Computed values

With PBEsol+U, we obtain for monoclinic In₃GaV₄O₁₆ (C2, #5) (remark: doubtful: it includes the strain energy of another functional's geometry) a ΔE_mix vs. P2/c InVO₄ and P2/c GaVO₄ of 11.73 meV/atom.